Calculated properties

Formula & Space group & System & Method & Remark & Result \\
\hline
orthorhombic osmium diboride & - & - & DFT (r2SCAN) & - & density of states within about 0.4 eV of the Fermi energy 0.202 states/eV per atom \\
IrO2 (iridium oxide) & P42/mnm & - & DFT-PBEsol & - & density of states within about 0.4 eV of the Fermi energy 0.466 states/eV per atom \\
GeSiW & I4mm & - & r2SCAN+SOC & - & density of states within about 0.4 eV of the Fermi energy 0.150 states/eV per atom \\
ordered V2CoNiSi1.5Ge0.5 & Fmm2 & - & DFT (r2SCAN) & doubtful & density of states within about 0.4 eV of the Fermi energy 0.515 states/eV per atom; spin polarisation near the Fermi level 77.84 % \\
Al4Ni3Pt & P4/mmm & point defect Ag_Ni (site 2 of 2), 8.33% Ag doping & DFT-PBE & - & density of states within about 0.4 eV of the Fermi energy 0.396 states/eV per atom \\
cubic perovskite SrCrO3 & Pm-3m & neutral Sr vacancy, 40-atom cell & DFT-PBE & doubtful & density of states within about 0.4 eV of the Fermi energy 0.568 states/eV per atom; spin polarisation near the Fermi level 0.47 % \\
TiReGe & P31m & neutral Ge-on-Ti antisite, 27-atom cell & DFT-PBE & - & density of states within about 0.4 eV of the Fermi energy 0.371 states/eV per atom \\
MoNbSe4 & Pmmn & - & PBE+D3(BJ) & doubtful & density of states within about 0.4 eV of the Fermi energy 0.494 states/eV per atom \\
W3Ag & Pm-3m & - & DFT (LDA) & - & density of states within about 0.4 eV of the Fermi energy 0.577 states/eV per atom \\
C15 NbCr2 & Fd-3m & - & DFT (r2SCAN) & doubtful & density of states within about 0.4 eV of the Fermi energy 0.924 states/eV per atom \\
ordered Na0.5Li0.5Ga4 & C2/m & neutral point defect Li_i, simulation box of 30 atoms & DFT-PBEsol & - & density of states within about 0.4 eV of the Fermi energy 0.222 states/eV per atom \\
ordered BaFe2S1.5Se1.5 & Amm2 & - & DFT-PBEsol & doubtful & density of states within about 0.4 eV of the Fermi energy 0.656 states/eV per atom \\
Ge3Pb & P-4m2 & point defect Sb_Pb, 1 in every 8 substituted & DFT-PBEsol & - & density of states within about 0.4 eV of the Fermi energy 0.163 states/eV per atom \\
AlNZr2 MAX phase & - & neutral point defect Vac_Zr, simulation box of 32 atoms & DFT (r2SCAN) & - & density of states within about 0.4 eV of the Fermi energy 0.358 states/eV per atom \\
LaWB4 & Cmmm & - & DFT-PBEsol & - & density of states within about 0.4 eV of the Fermi energy 0.148 states/eV per atom \\
Al3Ru2 & I4/mmm & point defect Ga_Al (next to 9 Al and 5 Ru), 1 in every 27 substituted & DFT (r2SCAN) & - & density of states within about 0.4 eV of the Fermi energy 0.284 states/eV per atom \\